At the Stillinger-Weber (force field) level, Cd5SSe4 in I-4m2 shows an elastic constant C44 of 37.64 GPa, a Poisson's ratio (Hill average) of 0.250, a longitudinal speed of sound in a polycrystal of 4.212 km/s, a transverse speed of sound in a polycrystal of 2.432 km/s and an elastic Debye temperature of 267.7 K.
At the r2SCAN+SOC level, a neutral missing silver atom (VAg) (site 1 of 3) in Al3Ag5 in C2/m, No. 12 (supercell of 24 atoms) shows a density of states within about 0.4 eV of the Fermi level of 0.247 states/eV per atom.
At the r²SCAN level, AlCuF6 in R-3, No. 148 (remark: doubtful) shows an electron effective mass of 6.19 m_e.
At the r²SCAN level, a (10-10)-oriented BiIrY surface in P-62m, No. 189 (film thickness 6.6 Å) shows a work function of 3.1 eV.
At the HSE06 level, aluminum on the silicon site (AlSi) (site 2 of 4) in Ge3Si2 in Imm2, No. 44 (substituted fraction x = 1/20) (remark: doubtful: the k-mesh, or the interpolation on it, may be too coarse) shows a calculated widest gap near the Fermi level of 0.749 eV. In the lab, Si0.4Ge0.6 (alloy, amorphous) shows an optical gap of 1.41 eV (film, hydrogenated alloy).
According to PBEsol, iridium on the palladium site (IrPd) in L12 SnPd3 (substituted fraction x = 1/24) has a substitution energy of 1.2 eV.
At the PBEsol level, ruthenium on the vanadium site (Ru_V) in paramontroseite VO2 (doped with 25% ruthenium) shows a density of states within about 0.4 eV of the Fermi level of 0.572 states/eV per atom, a spin polarisation near the Fermi level of 43.69 %, a net spin moment of the cell of 1.626 μB and a largest spin moment on one atom of 0.735 μB.
According to PET-OMat-S (machine-learned potential), Fe3MgO5 in Cmcm, No. 63 (remark: not the ground state) has a bulk modulus of 155 GPa.
At the MACE-MPA-0 (machine-learned potential) level, In3Al3GaP2As5 in Cm shows a bulk modulus of 68 GPa.
According to mBEEF, a neutral arsenic self-interstitial (As_i) in GaIn4As3Sb2 in Cm, No. 8 (pure-element reservoirs, 30-atom supercell) (remark: doubtful: it includes the strain energy of another functional's geometry) has a formation energy of 2.6 eV.
According to MACE-MPA-0 (machine-learned potential), a (0001)-oriented CuCo4 surface in R-3m, No. 166 (film thickness 10.1 Å) has a surface energy of 2.1 J/m2.
At the HSE06 level, phosphorus on the oxygen site (PO) (next to 5 Hf and 1 Zr) in ZrHf3O in P1, No. 1 (substituted fraction x = 1/6) shows a substitution energy of 4.0 eV.